DFT results

NiPd₂ (100) surface (I4/mmm, no. 139), 5.4-Å-thick slab; HSEsol (remark: doubtful); vacuum work function: 4.8 eV
ZrMgN₂ (101) surface (I4₁/amd, no. 141), 4.0-Å-thick slab; HSE06 (remark: doubtful); calculated bandgap: 2.8 eV